{"formula": "Na₄TeO₅", "sg": "P1̄, no. 2", "xc": "DFT-r2SCAN", "total magnetic moment per atom [μB per atom]": 0.00}
{"formula": "Zr₂Zn₃Ga", "sg": "Fmmm, no. 69", "xc": "DFT-r2SCAN", "total magnetic moment per atom [μB per atom]": 0.00}
{"formula": "Ca₃BiAs", "sg": "Pmmn, no. 59", "xc": "r2SCAN+rVV10", "total magnetic moment per atom [μB per atom]": 0.00}
{"formula": "AgInMo₂O₈", "sg": "P2/c, no. 13", "xc": "DFT-HSE06", "total magnetic moment per atom [μB per atom]": 0.00}
{"formula": "Zn₂MnGeO₆", "sg": "R3, no. 146", "xc": "r2SCAN+U", "total magnetic moment per atom [μB per atom]": 0.30}
{"formula": "CuMg₇(O₂)₈", "sg": "P1̄, no. 2", "xc": "DFT-r2SCAN", "remark": "the magnetic order is undecided", "total magnetic moment per atom [μB per atom]": 0.04}
{"formula": "TiFeBe₂", "sg": "Fm3̄m, no. 225", "xc": "DFT-r2SCAN", "total magnetic moment per atom [μB per atom]": 0.00}
{"formula": "Ba4Ag2O", "sg": "P21/m", "xc": "DFT-r2SCAN", "total magnetic moment per atom [μB per atom]": 0.00}